Simulation summary

Calculations on a neutral W vacancy (site 5 of 5) in W5MoN6 [P3m1] (48-atom cell, from the pure elements) with HSE06 (remark: doubtful: it includes the strain energy of another functional's geometry) yield a formation energy of 1.24 eV.